Formula  Space group  System  Functional  Lattice thermal conductivity within one 100 nm grain (a) [W/(m K)]  Lattice thermal conductivity within one 100 nm grain (b) [W/(m K)]  Lattice thermal conductivity within one 100 nm grain (c) [W/(m K)]
ClO2SbSr  Cmcm, #63  300 K  r²SCAN  2.8  1.1  6.9
ScAlCO  P63mc  at 600 K  r²SCAN  9.1  9.1  6.8
AuInO2  R-3m, #166  600 K  r²SCAN  6.0  6.0  9.1
BaZrTeO6  P-31c  at 600 K  r²SCAN  2.1  2.1  1.2
Cu2S3SeSiZn  Cm, #8  300 K  r²SCAN  2.9  2.7  2.5
Cu2MgS2Se2Si  Fmm2, #42  300 K  r²SCAN  3.6  2.5  2.1
In2S2Se2Zn  P1, #1  600 K  r²SCAN+rVV10  1.6  1.8  2.0
Ba6PtS5  C2/m, #12  300 K  r²SCAN+rVV10  2.0  1.8  2.1
HRb2SbSn  P2_1/m, #11  300 K  r²SCAN+rVV10  0.63  1.1  0.70
MnO6Sc2V  P1, #1  300 K  r²SCAN+U  5.0  4.8  4.7
FeAsP  P21/c  at 600 K  r²SCAN  8.1  11  10
La3MnAlS7  P63  at 300 K  r²SCAN  1.1  1.1  1.6
O5PSnV  P-1, #2  300 K  r²SCAN+U  2.0  2.3  1.9
BaMnS6Si2  C2/c, #15  300 K  r²SCAN  0.97  0.78  1.5
CaFr2H4  I4/mmm, #139  300 K  r²SCAN  2.3  2.3  0.84
delafossite CuFeO2  R-3m  at 300 K  r²SCAN+U  8.8  8.8  17